formula & case & method & remark & result \\
\hline
amorphous indium-zinc oxide (1:2 In:Zn) & O atom (bonded to 1 In and 3 Zn; 3.40 Å from the defect) at an O vacancy (charge 0; the missing O was bonded to 2 In and 2 Zn; nearest metals In at 1.5 Å, Zn at 1.9 Å, Zn at 2.4 Å, In at 2.5 Å and Zn at 2.9 Å) & DFT (r2SCAN) & such values missed their lab check; a learned potential made the glass; includes a lasting rearrangement of the glass; the sign means little, as η is near 1 & quadrupole coupling C_Q of ¹⁷O -2.61 MHz; field-gradient asymmetry η 0.91 \\
amorphous InGaZnO4 of low density (5.24 g/cm³) & O atom (bonded to 2 In and 1 Ga; 3.10 Å from the defect) at an O vacancy with one H 2.4 Å away (charge -1; as H on metal; the missing O was bonded to 1 Ga and 2 Zn; the metals nearest to the vacant site are Zn at 1.5 Å, Ga at 1.6 Å, Zn at 1.6 Å, Zn at 3.5 Å and Ga at 3.6 Å) & LAK on r²SCAN geometries & such values missed their lab check; a learned potential made the glass; metals trap two of the electrons, and in HSE06 such forms are almost never as stable as charge +1 & quadrupole coupling C_Q of ¹⁷O 4.15 MHz \\
amorphous indium-gallium oxide (2:1 In:Ga) & O atom (bonded to 1 In and 2 Ga; 3.98 Å from the defect) at interstitial H (charge -1; as H on metal; nearest metals Ga at 1.6 Å, In at 2.1 Å, Ga at 3.0 Å, Ga at 3.1 Å and Ga at 3.4 Å) & DFT (r2SCAN) & such values missed their lab check; a learned potential made the glass; usually not the lowest form at this charge & quadrupole coupling C_Q of ¹⁷O 4.77 MHz; field-gradient asymmetry η 0.80 \\
amorphous gallium-zinc oxide (1:1 Ga:Zn) & O atom (bonded to 3 Ga; 2.85 Å from the defect) at an O vacancy holding one H (charge +1; as H on metal; the missing O was bonded to 2 Ga and 1 Zn; nearest metals Ga at 1.8 Å, Zn at 2.1 Å, Ga at 2.8 Å, Zn at 2.9 Å and Ga at 3.2 Å) & HSE06 on r²SCAN geometries & such values missed their lab check; a learned potential made the glass & quadrupole coupling C_Q of ¹⁷O 5.75 MHz \\
amorphous In-Ga-Zn-O (In:Ga:Zn = 3:2:1) & O atom (bonded to 4 In at 2.10 to 2.32 Å), quenched structure 6, no defects & DFT (r2SCAN) & such values missed their lab check; a learned potential made the glass & quadrupole coupling C_Q of ¹⁷O 1.38 MHz; field-gradient asymmetry η 0.60 \\
amorphous indium-zinc oxide (5:1 In:Zn) & O atom (bonded to 4 In; 3.45 Å from the defect) at interstitial H (charge -1; as a hydroxyl; nearest metals Zn at 2.5 Å, In at 2.6 Å, In at 2.6 Å, In at 2.7 Å and In at 3.1 Å) & HSE06 on r²SCAN geometries & such values missed their lab check; a learned potential made the glass; it may ionize in a larger cell; metals trap two of the electrons, and in HSE06 such forms are almost never as stable as charge +1; includes a lasting rearrangement of the glass & quadrupole coupling C_Q of ¹⁷O 2.44 MHz \\
amorphous In-Ga-Zn-O (In:Ga:Zn = 1:3:2) & O atom (bonded to 2 Ga and 1 Zn; 3.55 Å from the defect) at interstitial H (charge +1; as a hydroxyl; nearest metals Ga at 2.3 Å, Zn at 2.4 Å, Zn at 2.5 Å, Zn at 2.7 Å and Ga at 2.9 Å) & LAK on r²SCAN geometries & such values missed their lab check; a learned potential made the glass; includes a lasting rearrangement of the glass & quadrupole coupling C_Q of ¹⁷O 5.35 MHz \\
amorphous In-Ga-Zn-O (In:Ga:Zn = 3:1:1) & O atom (bonded to 3 In; 2.90 Å from the defect) (the higher in coupling of 2 such) at interstitial H (charge -1; as H on metal; nearest metals In at 1.8 Å, In at 2.2 Å, In at 2.8 Å, Ga at 3.6 Å and In at 3.6 Å) & DFT (r2SCAN) & such values missed their lab check; a learned potential made the glass; the structure isn't a minimum in HSE06; usually not the lowest form at this charge; includes a lasting rearrangement of the glass & quadrupole coupling C_Q of ¹⁷O 4.65 MHz; field-gradient asymmetry η 0.70 \\
amorphous gallium-zinc oxide (2:1 Ga:Zn) & O atom (bonded to 3 Ga at 1.87 to 2.09 Å), quenched structure 6, no defects & HSE06 on r²SCAN geometries & such values missed their lab check; a learned potential made the glass & quadrupole coupling C_Q of ¹⁷O 5.25 MHz \\
In$_{2}$O$_{3}$ (amorphous) & O atom (bonded to 4 In at 2.13 to 2.24 Å), quenched structure 6, no defects & DFT (r2SCAN) & such values missed their lab check; a learned potential made the glass & quadrupole coupling C_Q of ¹⁷O -3.07 MHz; field-gradient asymmetry η 0.35 \\
amorphous indium-gallium oxide (1:2 In:Ga) & O atom (bonded to 3 Ga; 2.70 Å from the defect) at an O vacancy holding one H (charge +1; as H on metal; the missing O was bonded to 1 In and 3 Ga; nearest metals Ga at 1.9 Å, Ga at 1.9 Å, Ga at 2.4 Å, In at 2.7 Å and Ga at 3.2 Å) & LAK on r²SCAN geometries & such values missed their lab check; a learned potential made the glass & quadrupole coupling C_Q of ¹⁷O 5.83 MHz \\
amorphous In-Ga-Zn-O (In:Ga:Zn = 4:2:3) & O atom (bonded to 3 In and 1 Zn; 3.06 Å from the defect) at an O vacancy (charge +2; the missing O was bonded to 2 In, 1 Ga and 1 Zn; nearest metals In at 2.1 Å, Zn at 2.3 Å, Ga at 2.5 Å, In at 2.7 Å and In at 3.4 Å) & HSE06 on r²SCAN geometries & such values missed their lab check; a learned potential made the glass & quadrupole coupling C_Q of ¹⁷O 2.51 MHz \\
amorphous In-Ga-Zn oxide (In:Ga:Zn = 3:1:2) & O atom (bonded to 1 In, 1 Ga and 1 Zn; 3.43 Å from the defect) at an O vacancy with one H 4.4 Å away (charge -1; as H on metal; the missing O was bonded to 3 In; the metals nearest to the vacant site are In at 1.5 Å, In at 2.2 Å, Ga at 2.5 Å, In at 2.7 Å and In at 3.5 Å) & LAK on r²SCAN geometries & such values missed their lab check; a learned potential made the glass; it may ionize in a larger cell; metals trap two of the electrons, and in HSE06 such forms are almost never as stable as charge +1; includes a lasting rearrangement of the glass & quadrupole coupling C_Q of ¹⁷O 2.83 MHz \\
amorphous gallium-zinc oxide (1:2 Ga:Zn) & O atom (bonded to 1 Ga and 3 Zn; to 1 Ga and 2 Zn without the defect; 3.88 Å from the defect) at an O vacancy holding two H (charge +2; as one H on metal and a hydroxyl; the missing O was bonded to 1 Ga and 3 Zn; nearest metals Ga at 1.7 Å, Zn at 2.3 Å, Zn at 2.8 Å, Zn at 3.0 Å and Zn at 3.4 Å) & LAK on r²SCAN geometries & such values missed their lab check; a learned potential made the glass; the sign means little, as η is near 1 & quadrupole coupling C_Q of ¹⁷O -2.37 MHz \\
Ga$_{2}$O$_{3}$ (amorphous) & O atom (bonded to 3 Ga; 2.77 Å from the defect) at interstitial H (charge +1; as a hydroxyl; nearest metals Ga at 2.3 Å, Ga at 2.6 Å, Ga at 2.7 Å, Ga at 2.7 Å and Ga at 2.9 Å) & HSE06 on r²SCAN geometries & such values missed their lab check; a learned potential made the glass & quadrupole coupling C_Q of ¹⁷O 5.26 MHz \\
amorphous indium-gallium oxide (1:5 In:Ga) & O atom (bonded to 3 Ga at 1.85 to 1.93 Å) (the higher in coupling of 2 such), quenched structure 8, no defects & DFT (r2SCAN) & such values missed their lab check; a learned potential made the glass & quadrupole coupling C_Q of ¹⁷O 5.98 MHz; field-gradient asymmetry η 0.20 \\
amorphous gallium-zinc oxide (5:1 Ga:Zn) & O atom (bonded to 3 Ga at 1.86 to 1.97 Å), quenched structure 4, no defects & HSE06 on r²SCAN geometries & such values missed their lab check; a learned potential made the glass & quadrupole coupling C_Q of ¹⁷O 5.25 MHz \\
amorphous indium-zinc oxide (2:1 In:Zn) & O atom (bonded to 2 In and 2 Zn; 2.88 Å from the defect) at interstitial H (charge -1; as a hydroxyl; nearest metals Zn at 2.4 Å, Zn at 2.5 Å, Zn at 2.5 Å, Zn at 2.6 Å and In at 3.0 Å) & HSE06 on r²SCAN geometries & such values missed their lab check; a learned potential made the glass; it may ionize in a larger cell; metals trap two of the electrons, and in HSE06 such forms are almost never as stable as charge +1 & quadrupole coupling C_Q of ¹⁷O -2.58 MHz \\
amorphous In-Ga-Zn-O (In:Ga:Zn = 1:3:6) & O atom (bonded to 1 Ga and 3 Zn; 3.96 Å from the defect) at interstitial H (charge -1; as H on metal; nearest metals Zn at 1.6 Å, Zn at 1.8 Å, Zn at 2.6 Å, Ga at 2.9 Å and Ga at 3.4 Å) & HSE06 on r²SCAN geometries & such values missed their lab check; a learned potential made the glass; usually not the lowest form at this charge; includes a lasting rearrangement of the glass & quadrupole coupling C_Q of ¹⁷O -3.00 MHz \\
amorphous gallium-zinc oxide (1:5 Ga:Zn) & O atom (bonded to 2 Ga and 1 Zn; 2.96 Å from the defect) at an O vacancy with one H 2.8 Å away (charge -1; as H on metal; the missing O was bonded to 1 Ga and 2 Zn; the metals nearest to the vacant site are Zn at 1.5 Å, Ga at 1.6 Å, Zn at 1.9 Å, Zn at 3.2 Å and Zn at 3.5 Å) & HSE06 on r²SCAN geometries & such values missed their lab check; a learned potential made the glass; metals trap two of the electrons, and in HSE06 such forms are almost never as stable as charge +1 & quadrupole coupling C_Q of ¹⁷O 5.50 MHz \\
amorphous indium-zinc oxide (1:3 In:Zn) & O atom (bonded to 2 In and 2 Zn; 3.01 Å from the defect) at an O vacancy (charge 0; the missing O was bonded to 1 In and 3 Zn; nearest metals Zn at 1.6 Å, Zn at 1.8 Å, Zn at 1.8 Å, In at 2.6 Å and Zn at 3.1 Å) & LAK on r²SCAN geometries & such values missed their lab check; a learned potential made the glass; the sign means little, as η is near 1 & quadrupole coupling C_Q of ¹⁷O -1.29 MHz \\
amorphous indium-gallium oxide (1:1 In:Ga) & O atom (of a hydroxyl; neighbours Ga at 2.03 Å (which has 5 O), Ga at 2.10 Å (5 O), In at 2.31 Å (6 O); H at 0.971 Å; 0.97 Å from the defect) at interstitial H (charge +1; as a hydroxyl; nearest metals Ga at 2.5 Å, In at 2.6 Å, Ga at 2.6 Å, Ga at 2.7 Å and In at 2.8 Å) & HSE06 on r²SCAN geometries & such values missed their lab check; a learned potential made the glass; includes a lasting rearrangement of the glass & quadrupole coupling C_Q of ¹⁷O -6.72 MHz; field-gradient asymmetry η 0.39 \\
amorphous In-Ga-Zn-O (In:Ga:Zn = 2:3:1) & O atom (bonded to 1 In, 1 Ga and 2 Zn at 1.84 to 2.19 Å), quenched structure 7, no defects & DFT (r2SCAN) & such values missed their lab check; a learned potential made the glass & quadrupole coupling C_Q of ¹⁷O -4.90 MHz; field-gradient asymmetry η 0.33 \\
amorphous In-Ga-Zn-O (In:Ga:Zn = 1:1:2) & O atom (bonded to 1 In, 1 Ga and 2 Zn; 3.05 Å from the defect) at an O vacancy (charge +2; the missing O was bonded to 2 In, 1 Ga and 1 Zn; nearest metals In at 2.3 Å, Zn at 2.5 Å, Ga at 2.8 Å, In at 2.8 Å and Ga at 3.0 Å) & DFT (r2SCAN) & such values missed their lab check; a learned potential made the glass; the sign means little, as η is near 1 & quadrupole coupling C_Q of ¹⁷O -4.23 MHz; field-gradient asymmetry η 0.92 \\
amorphous indium-zinc oxide (1:5 In:Zn) & O atom (bonded to 2 In and 2 Zn; 3.54 Å from the defect) at interstitial H (charge -1; as H on metal; nearest metals Zn at 1.6 Å, Zn at 1.8 Å, Zn at 2.2 Å, Zn at 3.3 Å and Zn at 3.3 Å) & DFT (r2SCAN) & such values missed their lab check; a learned potential made the glass; usually not the lowest form at this charge; includes a lasting rearrangement of the glass & quadrupole coupling C_Q of ¹⁷O -2.58 MHz; field-gradient asymmetry η 0.53 \\
amorphous indium-gallium oxide (3:1 In:Ga) & O atom (bonded to 2 In and 1 Ga; 2.80 Å from the defect) at an O vacancy holding two H (charge +2; as one H on metal and a hydroxyl; the missing O was bonded to 2 In and 2 Ga; nearest metals Ga at 1.8 Å, In at 2.4 Å, Ga at 2.4 Å, In at 2.4 Å and Ga at 3.4 Å) & LAK on r²SCAN geometries & such values missed their lab check; a learned potential made the glass & quadrupole coupling C_Q of ¹⁷O 4.47 MHz \\
amorphous In-Ga-Zn-O (In:Ga:Zn = 1:1:4) & O atom (bonded to 2 In, 1 Ga and 1 Zn; 2.89 Å from the defect) at an O vacancy with one H 3.6 Å away (charge -1; as H on metal; the missing O was bonded to 2 In and 2 Zn; the metals nearest to the vacant site are In at 1.8 Å, In at 2.1 Å, Zn at 2.3 Å, Zn at 2.4 Å and In at 3.5 Å) & DFT (r2SCAN) & such values missed their lab check; a learned potential made the glass; it may ionize in a larger cell; metals trap two of the electrons, and in HSE06 such forms are almost never as stable as charge +1 & quadrupole coupling C_Q of ¹⁷O -1.80 MHz; field-gradient asymmetry η 0.45 \\
amorphous In-Ga-Zn-O (In:Ga:Zn = 10:1:1) & O atom (bonded to 3 In and 1 Ga; 2.79 Å from the defect) at an O vacancy (charge 0; the missing O was bonded to 2 Ga and 1 Zn; nearest metals Ga at 1.5 Å, Ga at 1.7 Å, Zn at 2.1 Å, Ga at 3.2 Å and In at 3.5 Å) & HSE06 on r²SCAN geometries & such values missed their lab check; a learned potential made the glass; it may ionize in a larger cell & quadrupole coupling C_Q of ¹⁷O -2.36 MHz \\
amorphous In-Ga-Zn-O (In:Ga:Zn = 1:2:1) & O atom (bonded to 2 Ga and 1 Zn at 1.86 to 1.98 Å), quenched structure 7, no defects & DFT (r2SCAN) & such values missed their lab check; a learned potential made the glass & quadrupole coupling C_Q of ¹⁷O 5.39 MHz; field-gradient asymmetry η 0.49 \\
amorphous indium-zinc oxide (1:1 In:Zn) & O atom (bonded to 1 In and 4 Zn; 3.49 Å from the defect) at interstitial H (charge -1; as H on metal; nearest metals Zn at 1.6 Å, Zn at 1.7 Å, In at 3.3 Å, Zn at 3.5 Å and In at 3.6 Å) & LAK on r²SCAN geometries & such values missed their lab check; a learned potential made the glass; usually not the lowest form at this charge & quadrupole coupling C_Q of ¹⁷O -1.32 MHz \\
amorphous In-Ga-Zn-O (In:Ga:Zn = 2:1:3) & O atom (bonded to 1 In, 1 Ga and 2 Zn; 3.90 Å from the defect) at interstitial H (charge +1; as a hydroxyl; nearest metals In at 2.5 Å, In at 2.6 Å, Ga at 2.6 Å, Zn at 2.7 Å and In at 2.7 Å) & DFT (r2SCAN) & such values missed their lab check; a learned potential made the glass & quadrupole coupling C_Q of ¹⁷O -2.33 MHz; field-gradient asymmetry η 0.40 \\
amorphous In-Ga-Zn-O (In:Ga:Zn = 5:1:6) & O atom (bonded to 2 In, 1 Ga and 1 Zn; to 3 In and 1 Ga without the defect; 2.76 Å from the defect) at an O vacancy holding one H (charge +1; as H on metal; the missing O was bonded to 2 In and 1 Ga; nearest metals Ga at 1.8 Å, In at 2.5 Å, In at 2.5 Å, Zn at 3.2 Å and In at 3.6 Å) & HSE06 on r²SCAN geometries & such values missed their lab check; a learned potential made the glass & quadrupole coupling C_Q of ¹⁷O -4.37 MHz \\